Simulation summary

- Al4GaP5 in No. 44, (010) slab, AlP termination above AlP and GaP: r2SCAN onset of empty surface states below the bulk CB edge 0.33 eV, directionally averaged tensile surface stress 0.6 N/m
- AlH4KO14P4 in No. 2, (-122) slab, H (out of HPO) termination above HO2 (out of HPO6), HPO, PO4 (out of HPO6), KAl, HPO6, PO (out of HPO) and HPO: r2SCAN+rVV10 onset of empty surface states below the bulk CB edge 0.28 eV, directionally averaged tensile surface stress 0.3 N/m
- BMn2O4 in No. 14, (10-1) slab, O (out of Mn2O3B) termination above Mn2O2B (out of Mn2O3B) and O: r2SCAN+U onset of empty surface states below the bulk CB edge 0.49 eV, directionally averaged tensile surface stress 1.0 N/m
- Mg3O4V in No. 13, (121) slab, Mg3O4V termination above Mg3O4V: r2SCAN+U onset of empty surface states below the bulk CB edge 1.37 eV, directionally averaged tensile surface stress 3.1 N/m
- LiNb13O33 in No. 12, (001) slab, half a plane of LiO2 termination above Nb: r2SCAN onset of empty surface states below the bulk CB edge 0.48 eV, directionally averaged tensile surface stress 1.7 N/m
- TiSnO4 in I41md, (100) surface, ending in O over TiSnO2: r2SCAN onset of empty surface states below the bulk CB edge 0.28 eV, directionally averaged tensile surface stress 1.0 N/m
- chalcopyrite GeSb2Zn, (101) slab, half a plane of Sb termination above Zn, Sb and Ge: r2SCAN+rVV10 onset of empty surface states below the bulk CB edge 0.15 eV, directionally averaged tensile surface stress 1.3 N/m
- rubidium nickel tribromide in No. 194, (11-20) slab, half a plane of RbNiBr termination above Br: r2SCAN+U+rVV10 onset of empty surface states below the bulk CB edge 0.83 eV, directionally averaged tensile surface stress 0.1 N/m
- GaHo3O6 in No. 36, (110) slab, O termination above Ho: r2SCAN (remark: 4f levels left out) onset of empty surface states below the bulk CB edge 0.31 eV, directionally averaged tensile surface stress 0.2 N/m
- CsN2Nb in No. 227, (110) slab, half a plane of N termination above CsNbN: r2SCAN onset of empty surface states below the bulk CB edge 1.60 eV, directionally averaged tensile surface stress 0.5 N/m
- CuGeF6 in P-1, (10-1) surface, ending in F over 2 F: r2SCAN onset of empty surface states below the bulk CB edge 0.66 eV, directionally averaged tensile surface stress 1.9 N/m
- BaCo2O8P2 in No. 148, (01-15) slab, O termination above O: r2SCAN+U onset of empty surface states below the bulk CB edge 0.23 eV, directionally averaged tensile surface stress 0.8 N/m
- BaLa2NiO5 in Immm, (011) surface, ending in half a plane of Ba over O: r2SCAN+U onset of empty surface states below the bulk CB edge 0.25 eV, directionally averaged tensile surface stress 0.4 N/m
- FeK3O3 in No. 12, (110) slab, O termination above K: r2SCAN+U onset of empty surface states below the bulk CB edge 0.46 eV, directionally averaged tensile surface stress 0.5 N/m
- SCBO in No. 140, (001) slab, half a plane of Sr termination above Cu2B2O6: r2SCAN onset of empty surface states below the bulk CB edge 0.18 eV, directionally averaged tensile surface stress -0.6 N/m
- Bi2O12PdSe4 in No. 14, (100) slab, O termination above BiO: r2SCAN onset of empty surface states below the bulk CB edge 0.10 eV, directionally averaged tensile surface stress 0.1 N/m
- CaF6Mn in No. 225, (111) slab, half a plane of Ca termination above 3 F: r2SCAN+U onset of empty surface states below the bulk CB edge 0.25 eV, directionally averaged tensile surface stress 0.5 N/m
- Ba4N4Zr in No. 2, (-113) slab, BaN termination above Ba2ZrN2, BaN and BaN: r2SCAN onset of empty surface states below the bulk CB edge 0.93 eV, directionally averaged tensile surface stress 1.3 N/m
- NiO9Se3Sr2 in No. 2, (1-10) slab, O termination above SeO: r2SCAN+U onset of empty surface states below the bulk CB edge 0.45 eV, directionally averaged tensile surface stress 0.6 N/m
- Bi2Br7Cs in No. 2, (001) slab, Br termination above Br and Bi: r2SCAN+rVV10 onset of empty surface states below the bulk CB edge 0.16 eV, directionally averaged tensile surface stress 0.1 N/m
- O4SiV2 in No. 227, (110) slab, half a plane of V termination above O: r2SCAN+U onset of empty surface states below the bulk CB edge 1.68 eV, directionally averaged tensile surface stress -0.1 N/m
- Ba3P2O in Pbam, (010) surface, ending in Ba over O: r2SCAN+rVV10 (remark: The ionisation energy lies outside the usual range, so it may be wrong) onset of empty surface states below the bulk CB edge 0.53 eV, directionally averaged tensile surface stress 1.0 N/m
- orthorhombic Sr2Si in Pnma, (100) surface, ending in Sr over Sr: r2SCAN onset of empty surface states below the bulk CB edge 0.34 eV, directionally averaged tensile surface stress 0.7 N/m
- MgO2Zn in No. 166, (10-17) slab, half a plane of Zn termination above O: r2SCAN onset of empty surface states below the bulk CB edge 0.82 eV, directionally averaged tensile surface stress 1.4 N/m